DFT results

CaF<sub>2</sub> (space group P4<sub>2</sub>/mnm) by PBEsol => harmonic average of the effective mass of holes over crystal directions 4.564 mₑ